Task: estimate the r2SCAN on r2SCAN+rVV10 geometries result for a free-standing ZrO2 slab (parent phase: monoclinic P21/c, orientation: (-111), cation layers: 6) (clean surfaces, 2 Sm substituting for Zr and 1 O vacancy per 44 Å² cell, dopants in the central layers) (remark: not checked against measurements).
Answer: E_sol, Sm from bixbyite Sm2O3, monoclinic ZrO2 given off 0.750 eV per Sm and magnitude of the doping-induced change in the vacuum-level step 0.51 eV

Task: estimate the PBEsol on r2SCAN+rVV10 geometries result for a freestanding anatase (I41/amd) TiO2 (101) slab with 6 cation layers ((2×1) slab cell, clean, 2 Sm-for-Ti substitution and 1 V_O per 39 Å² surface unit cell, dopants at the slab centre) (remark: not checked against measurements).
Answer: solution energy (taking up bixbyite Sm2O3 and giving off rutile TiO2) 0.875 eV per Sm and magnitude of the doping-induced change in the vacuum-level step 0.31 eV

Task: estimate the PBEsol on r2SCAN+rVV10 geometries result for a free-standing (100) film of 6 cation layers cut from polar orthorhombic (Pca21) HfO2 (polar axis c, 1×2 cell, bare, doped with 2 Sm for Hf and 1 O vacancy per 51 Å² cell, dopants in the second cation layer) (remark: not checked against measurements).
Answer: E_sol, Sm from bixbyite Sm2O3, monoclinic HfO2 given off 0.520 eV per Sm and vacuum-level offset of the doped film minus that of the undoped film (dopant-side face relative to the opposite face) -0.62 eV